First-principles data

Formula & Symmetry & Case & Functional & Remark & Result \\
\hline
amorphous In-Zn oxide (In:Zn = 5:1) & - & O atom (bonded to 4 In at 2.13 to 2.41 Å), defect-free, quenched sample 4 & DFT (r2SCAN) & such values missed their lab check; a learned potential made the glass & ¹⁷O NMR quadrupolar coupling parameter C_Q -3.35 MHz; asymmetry η_Q of the quadrupole coupling tensor 0.17 \\
4H-SiC & P63mc & B on C's site next to Cl on C's site, 4H polytype, charge -1, spin 1/2, on the hexagonal site of C and the quasi-cubic site of C, about C1 symmetry, nucleus: C with 4 Si at 1.84 to 1.90 Å, 1.84 Å from the atom with the most spin & PBEsol on HSE06 geometries & - & ¹³C Fermi contact term a 36.7 MHz; dipolar part of the ¹³C hyperfine interaction, (A∥ − A_iso)/2 2.00 MHz; ∫(ρ↑ − ρ↓) dV over the atom's Voronoi cell 0.034 electrons \\